{"compound": "barium zinc fluoride", "space_group": "Cmc2₁", "system": "substitutional S impurity at the F site (S_F), Wyckoff 4a (0, 0.08, 0.55), at the chemical potential limit that most favors the defect", "method": "r2SCAN with HSE06 band edges", "remark": "further charges may be stable", "formation energy with Fermi level in mid gap [eV]": 2.00}
{"compound": "1T-hafnium(IV) selenide", "system": "substitutional F impurity at the Se site (F_Se)", "method": "DD-RSH-CAM", "transition level above valence band (+1/0) [eV]": 1.25, "transition level below conduction band (+1/0) [eV]": 0.01}
{"compound": "chalcopyrite ZnSiSb₂", "system": "neutral Si-site vacancy (V_Si), in the silicon-rich limit", "method": "r2SCAN+rVV10", "remark": "ends as Sb on Si's site beside a vacancy of Sb", "formation energy [eV]": 1.8}
{"compound": "YAgTe2", "space_group": "P-421m", "system": "Y on Ag's site", "method": "r2SCAN+rVV10 with HSE06 band edges", "zero phonon line (hole capture at charge +1) [eV]": 1.00, "relaxation energy (hole capture at charge +1) [eV]": 0.25, "emission peak if radiative (hole capture at charge +1) [eV]": 0.74, "emission width at 300 K (hole capture at charge +1) [eV]": 0.27}
{"compound": "PuI₄O₁₂(110) surface", "space_group": "P4₂/n", "system": "top layer O, then I₂O₂", "method": "r2SCAN+rVV10", "surface energy [J/m²]": 0.4}
{"compound": "SrBi6O4(PO4)4", "space_group": "P-1", "system": "interstitial O", "method": "r2SCAN with HSE06 band edges", "transition level above valence band (+1/0) [eV]": 0.98, "transition level below conduction band (+1/0) [eV]": 3.95, "transition level above valence band (0/-2) [eV]": 2.19, "transition level below conduction band (0/-2) [eV]": 2.75}
{"compound": "Co₃Si₄(100) surface", "space_group": "C2/m", "system": "top layer Si, then Co", "method": "r2SCAN", "work function [eV]": 4.7}
{"compound": "Bi₃Mg₃La", "space_group": "R3̄", "system": "Mg interstitial (Mgᵢ), optimal growth conditions for forming the defect", "method": "r2SCAN+rVV10 with HSE06 band edges", "remark": "further charges may be stable", "formation energy with Fermi level in mid gap [eV]": 0.12}
{"compound": "cassiterite (tin(IV) oxide)", "system": "substitutional B impurity at the Sn site (B_Sn)", "method": "HSE06", "transition level above valence band (+3/+2) [eV]": 0.63, "transition level below conduction band (+3/+2) [eV]": 2.21, "transition level above valence band (+2/0) [eV]": 1.17, "transition level below conduction band (+2/0) [eV]": 1.67, "transition level above valence band (0/-1) [eV]": 1.44, "transition level below conduction band (0/-1) [eV]": 1.40}
{"compound": "BaSiₓGe₁₋ₓO₃ (x = 0.25)", "space_group": "P2₁2₁2₁", "system": "random alloy", "method": "HSE06", "calculated band gap [eV]": 5.6}
{"compound": "cubic double perovskite barium zinc tungstate(100) surface", "system": "top layer a half layer of Ba, then O, from the bulk band edges", "method": "HSE06", "electron affinity [eV]": 0.2}
{"compound": "PdLaSb₂", "space_group": "P4/nmm", "system": "neutral Sb-site vacancy (V_Sb), Wyck. 2b, frac. coords. 0.75 0.25 0.5, Sb-rich environment", "method": "r2SCAN+rVV10", "unrelaxed formation energy [eV]": 1.52, "change of net moment [μB]": 0.0}
{"compound": "Ge₅Te₄Se(310) surface", "space_group": "I4/mmm", "system": "top layer Ge₅Te₄Se, then Ge₅Te₄Se", "method": "r2SCAN+rVV10", "surface energy [J/m²]": 0.4}
{"compound": "MnOF₂(100) surface", "space_group": "P2₁/c", "system": "top layer a half layer of O, then a half layer of O and F", "method": "r2SCAN", "outer atoms move out from slab middle (O) [Å]": 0.08}
{"compound": "TiAlN₂(100) surface", "space_group": "P4/mmm", "system": "top layer a half layer of AlN, then TiN", "method": "r2SCAN", "surface energy [J/m²]": 2.0}
{"compound": "NiHoGe₂(131) surface", "space_group": "Cmcm", "system": "top layer Ni, then Ge", "method": "r2SCAN", "tensile surface stress averaged over directions [N/m]": 1.7}
{"compound": "Mg₂B₂₄C", "space_group": "P4̄n2", "system": "substitutional P impurity at the C site (P_C), optimal growth conditions for forming the defect", "method": "r2SCAN with HSE06 band edges", "formation energy with Fermi level at valence band top (charge +1) [eV]": -0.44, "formation energy with Fermi level at valence band top (charge 0) [eV]": 2.90}
{"compound": "Gd₃CI₃(100) surface", "space_group": "P2₁/m", "system": "top layer 2 I, then Gd", "method": "r2SCAN+rVV10", "tensile surface stress averaged over directions [N/m]": 0.3}
{"compound": "Ga₄As₃P", "space_group": "P4̄3m", "system": "substitutional O impurity at the P site (O_P)", "method": "r2SCAN with HSE06 band edges", "transition level above valence band (+1/-1) [eV]": 1.02, "transition level below conduction band (+1/-1) [eV]": 0.65}
{"compound": "hexagonal lanthanum sesquioxide", "space_group": "P3̄m1", "system": "vacancy–N defect pair (V_La–N_O)", "method": "HSE06", "remark": "the host may rearrange around N_O–v_La(0)", "transition level above valence band (+1/0) [eV]": 2.48, "transition level below conduction band (+1/0) [eV]": 2.82, "transition level above valence band (0/-3) [eV]": 2.71, "transition level below conduction band (0/-3) [eV]": 2.59}
{"compound": "zinc antimonate", "space_group": "P4₂/mnm", "system": "Sb-site vacancy (V_Sb), optimal growth conditions for forming the defect", "method": "r2SCAN with HSE06 band edges", "formation energy with Fermi level at valence band top (charge 0) [eV]": 9.50, "formation energy with Fermi level at valence band top (charge -1) [eV]": 11.60, "formation energy with Fermi level at valence band top (charge -2) [eV]": 14.46, "formation energy with Fermi level at valence band top (charge -3) [eV]": 17.05, "formation energy with Fermi level at valence band top (charge -4) [eV]": 19.98, "formation energy with Fermi level at valence band top (charge -5) [eV]": 23.35}
{"compound": "Cu₂Ag₂TeO₆(001) surface", "space_group": "C2/m", "system": "top layer a half layer of Ag, then 2 O", "method": "r2SCAN", "surface energy [J/m²]": 0.8}
{"compound": "B33 titanium nickelide", "space_group": "Cmcm", "system": "dilute As solute", "method": "r2SCAN", "remark": "it replaces Ni; with a chemical potential of -0.76 eV for the replaced atom", "heat of solution from its element [eV]": -1.30}
{"compound": "TiₓZr₁₋ₓS₃ (x = 0.367)", "space_group": "P2₁/m", "system": "random alloy", "method": "r2SCAN+rVV10", "mixing energy [meV/atom]": 8.4, "interaction parameter [eV per shared site]": 0.144, "density [g/cm³]": 3.53, "volume above Vegard's law [%]": 0.5}
{"compound": "Cu2In2Se3S", "space_group": "C2", "system": "N on S's site, in the growth that favours it most", "method": "r2SCAN with HSE06 band edges", "formation energy with Fermi level in mid gap [eV]": 2.65}
{"compound": "zircon-type lutetium vanadate", "space_group": "I4₁/amd", "system": "vanadium-site vacancy (v_V)", "method": "HSE06", "remark": "further charges may be stable", "transition level above valence band (-3/-5) [eV]": 4.20, "transition level below conduction band (-3/-5) [eV]": 0.28}
{"compound": "zinc-blende copper monochloride(100) surface", "system": "top layer a half layer of Cu, then Cl, from the bulk band edges", "method": "r2SCAN", "electron affinity [eV]": 3.8}
{"compound": "praseodymium scandium borate(102̄) surface", "space_group": "C2/c", "system": "top layer a half layer of B₄O₁₂, then PrSc₃, from the bulk band edges", "method": "HSE06", "remark": "4f levels left out", "ionization potential [eV]": 8.6}
{"compound": "AlInMgTe4", "space_group": "I-4", "system": "dysprosium replacing indium, under the most favorable growth conditions for the defect", "method": "r2SCAN+rVV10 with HSE06 band edges", "formation energy with Fermi level in mid gap [eV]": 1.28}
{"compound": "high-temperature hexagonal barium aluminum oxide", "system": "O-site vacancy (V_O), Wyckoff position 2c at (1/3, 2/3, 0.25)", "method": "r2SCAN with HSE06 band edges", "remark": "further charges may be stable; The perfect crystal gains by a distortion that a defect or a carrier set off in another calculation, so it is probably unstable at 0 K, and these numbers are for the undistorted form", "unpaired electrons (charge +2)": 0.00, "unpaired electrons (charge +1)": 1, "unpaired electrons (charge 0)": 0.00}
{"compound": "In₄GeS₃(101) surface", "space_group": "I4/mmm", "system": "top layer a half layer of InS, then InS and InGe", "method": "r2SCAN", "work function [eV]": 4.3}
{"compound": "Rh₂YGeSi(101) surface", "space_group": "I4mm", "system": "top layer Rh, then Si", "method": "r2SCAN", "work function [eV]": 4.8}